{"formula": "Ti2Cd", "sg": "I4/mmm, No. 139", "xc": "r2SCAN meta-GGA", "mean density of states in a window of roughly ±0.2 eV centred on EF [states/eV per atom]": 0.561, "Drude plasma energy ħω_p averaged over directions [eV]": 3.273, "bare in-plane plasma frequency ωp,ab [eV]": 3.405, "Drude ħω_p (c-axis component) [eV]": 2.993, "(ρλ)_avg over directions [10⁻¹⁶ Ω m²]": 19.56, "in-plane ρλ product [10⁻¹⁶ Ω m²]": 16.45}